1. α-quartz SiO2 [P3221], interstitial O next to interstitial O, charge +1, spin 1/2, about C2 symmetry, nucleus: O with 2 Si at 1.62 to 1.63 Å, 2.57 Å from the atom with the most spin, mean of 2 alike: r²SCAN on HSE06 geometries e²qQ/h for ¹⁷O -5.37 MHz, spin density integrated over the atom's Voronoi cell 0.015 electrons
2. m-hafnia, interstitial nitrogen atom complexed with an interstitial nitrogen atom, charge +1, spin 1/2, about C1 symmetry, nucleus: O with 1 N at 1.44 Å and 3 Hf at 2.13 to 2.33 Å, 2.17 Å from the atom with the most spin: r²SCAN on HSE06 geometries (remark: this charge is never the stable one) e²qQ/h for ¹⁷O -12.1 MHz, spin density integrated over the atom's Voronoi cell 0.102 electrons